[r²SCAN] BaAlSnH in P3m1, No. 156: theoretical smallest direct gap = 1.40 eV
[r²SCAN] CaSnF6 in Fm-3m, No. 225: clamped-ion dielectric permittivity ε(∞) = 1.84
[r²SCAN] PdZr2SeS3 in Pm, No. 6: E_f = -1.46 eV atom⁻¹
[r²SCAN] RbBaNiH6 in F-43m, No. 216: intrinsic resistivity at 300 K = 26.2 uOhm cm